DFT-r2SCAN run on self-trapped holes (a peroxide at charge +2) in amorphous Ga-Zn oxide (Ga:Zn = 1:1), on atoms within a few Å of an O site at the top of the valence band, originally bonded to Zn at 1.84 Å, Zn at 1.85 Å, Zn at 1.94 Å, Fermi level at the conduction band minimum, against the perfect film (remark: a learned potential made the glass; not checked against measurements, and a related check on crystals missed; one site in one model; the holes would rather be in the valence band) finished: E_form, charge state +2 = 4.36 eV